Simulation summary

1. gallium arsenide (space group F4̄3m), constant hydrostatic P = −2 GPa, tension ∥ [111], other σij relaxed, σ and ε referenced to the state under P alone: r²SCAN distance between the Ga-As neighbours that the load stretches most (at 12.5% tensile strain) 2.778 Å, distance between the Ga-As neighbours that the load stretches most (at 13.8% tensile strain) 2.827 Å, distance between the Ga-As neighbours that the load stretches most (at 15% tensile strain) 2.876 Å, distance between the Ga-As neighbours that the load stretches most (at 17.5% tensile strain) 2.999 Å